C8H7CuF3N4O4S (Cc)
functional: r2SCAN+rVV10 shifted to the HSE06 gap
lowest photon energy with direct absorption coefficient α_dir ≥ 1 μm⁻¹: 4.45 eV
calculated excess of the optical onset over the energy gap: 0.00 eV
lowest photon energy with direct absorption coefficient α_dir ≥ 10 μm⁻¹: 4.46 eV
coefficient of direct absorption for 589 nm light: 0.00 per μm
ideal solar conversion efficiency of a 0.5 micron thick PV cell without phonon-assisted absorption: 0.0 %

PbSmInBr6 (P-31c)
functional: r2SCAN+rVV10 shifted to the HSE06 gap
remark: 4f levels left out
lowest photon energy with direct absorption coefficient α_dir ≥ 1 μm⁻¹: 3.83 eV
calculated excess of the optical onset over the energy gap: 0.11 eV
lowest photon energy with direct absorption coefficient α_dir ≥ 10 μm⁻¹: 3.94 eV
coefficient of direct absorption for 589 nm light: 0.00 per μm
ideal solar conversion efficiency of a 0.5 micron thick PV cell without phonon-assisted absorption: 0.2 %

CuCaRb2F6 (P4/mmm)
functional: r2SCAN shifted to the HSE06 gap
lowest photon energy with direct absorption coefficient α_dir ≥ 1 μm⁻¹: 4.19 eV
calculated excess of the optical onset over the energy gap: 0.03 eV
lowest photon energy with direct absorption coefficient α_dir ≥ 10 μm⁻¹: 6.19 eV
coefficient of direct absorption for 589 nm light: 0.00 per μm
ideal solar conversion efficiency of a 0.5 micron thick PV cell without phonon-assisted absorption: 0.0 %

MgZnSe2 (Pmn21)
functional: r2SCAN+rVV10 shifted to the HSE06 gap
lowest photon energy with direct absorption coefficient α_dir ≥ 1 μm⁻¹: 3.03 eV
calculated excess of the optical onset over the energy gap: 0.05 eV
lowest photon energy with direct absorption coefficient α_dir ≥ 10 μm⁻¹: 4.02 eV
coefficient of direct absorption for 589 nm light: 0.00 per μm
ideal solar conversion efficiency of a 0.5 micron thick PV cell without phonon-assisted absorption: 4.2 %

Hg2MgTl3F9 (P-3m1)
functional: r2SCAN shifted to the HSE06 gap
lowest photon energy with direct absorption coefficient α_dir ≥ 1 μm⁻¹: 4.72 eV
calculated excess of the optical onset over the energy gap: 0.06 eV
lowest photon energy with direct absorption coefficient α_dir ≥ 10 μm⁻¹: 5.14 eV
coefficient of direct absorption for 589 nm light: 0.00 per μm
ideal solar conversion efficiency of a 0.5 micron thick PV cell without phonon-assisted absorption: 0.0 %

ThTl2Li2S4 (C2/m)
functional: r2SCAN shifted to the HSE06 gap
lowest photon energy with direct absorption coefficient α_dir ≥ 1 μm⁻¹: 3.04 eV
calculated excess of the optical onset over the energy gap: 0.42 eV
lowest photon energy with direct absorption coefficient α_dir ≥ 10 μm⁻¹: 3.58 eV
coefficient of direct absorption for 589 nm light: 0.00 per μm
ideal solar conversion efficiency of a 0.5 micron thick PV cell without phonon-assisted absorption: 4.3 %

Ta2Sr4O9 (Pbcn)
functional: r2SCAN shifted to the HSE06 gap
lowest photon energy with direct absorption coefficient α_dir ≥ 1 μm⁻¹: 6.15 eV
calculated excess of the optical onset over the energy gap: 0.41 eV
lowest photon energy with direct absorption coefficient α_dir ≥ 10 μm⁻¹: 6.41 eV
coefficient of direct absorption for 589 nm light: 0.00 per μm
ideal solar conversion efficiency of a 0.5 micron thick PV cell without phonon-assisted absorption: 0.0 %

FrBi(SeO4)2 (R-3)
functional: r2SCAN shifted to the HSE06 gap
lowest photon energy with direct absorption coefficient α_dir ≥ 1 μm⁻¹: 4.85 eV
calculated excess of the optical onset over the energy gap: 0.07 eV
lowest photon energy with direct absorption coefficient α_dir ≥ 10 μm⁻¹: 5.28 eV
coefficient of direct absorption for 589 nm light: 0.00 per μm
ideal solar conversion efficiency of a 0.5 micron thick PV cell without phonon-assisted absorption: 0.0 %

PrLaRb2O4 (P2/m)
functional: r2SCAN shifted to the HSE06 gap
remark: 4f levels left out
lowest photon energy with direct absorption coefficient α_dir ≥ 1 μm⁻¹: 4.83 eV
calculated excess of the optical onset over the energy gap: 0.13 eV
lowest photon energy with direct absorption coefficient α_dir ≥ 10 μm⁻¹: 5.34 eV
coefficient of direct absorption for 589 nm light: 0.00 per μm
ideal solar conversion efficiency of a 0.5 micron thick PV cell without phonon-assisted absorption: 0.0 %

AlNaH3 (Imm2)
functional: r2SCAN shifted to the HSE06 gap
lowest photon energy with direct absorption coefficient α_dir ≥ 1 μm⁻¹: 3.86 eV
calculated excess of the optical onset over the energy gap: 0.69 eV
lowest photon energy with direct absorption coefficient α_dir ≥ 10 μm⁻¹: 4.21 eV
coefficient of direct absorption for 589 nm light: 0.00 per μm
ideal solar conversion efficiency of a 0.5 micron thick PV cell without phonon-assisted absorption: 0.1 %

CO2Cl2 (C2/m)
functional: r2SCAN+rVV10 shifted to the HSE06 gap
lowest photon energy with direct absorption coefficient α_dir ≥ 1 μm⁻¹: 4.76 eV
calculated excess of the optical onset over the energy gap: 0.17 eV
lowest photon energy with direct absorption coefficient α_dir ≥ 10 μm⁻¹: 6.92 eV
coefficient of direct absorption for 589 nm light: 0.00 per μm
ideal solar conversion efficiency of a 0.5 micron thick PV cell without phonon-assisted absorption: 0.0 %

Mo6ZrCs8O24 (C2/m)
functional: r2SCAN shifted to the HSE06 gap
lowest photon energy with direct absorption coefficient α_dir ≥ 1 μm⁻¹: 5.47 eV
calculated excess of the optical onset over the energy gap: 0.01 eV
lowest photon energy with direct absorption coefficient α_dir ≥ 10 μm⁻¹: 5.76 eV
coefficient of direct absorption for 589 nm light: 0.00 per μm
ideal solar conversion efficiency of a 0.5 micron thick PV cell without phonon-assisted absorption: 0.0 %